Simulation summary

formula	symmetry	case	theory	average isomer shift relative to Ir metal [mm/s]
Hf₂CoIrSb₂	Pm, #6	193Ir Mössbauer effect	r²SCAN	0.52
Mo₂Ir₅Pd	Amm2, #38	193Ir Mössbauer effect	r²SCAN	0.53
La₂Ir₃ZnGe₄	P4̄m2, #115	193Ir Mössbauer effect	r²SCAN	0.32
NaIr₄S₈	Cm, #8	193Ir Mössbauer effect	r²SCAN	-0.37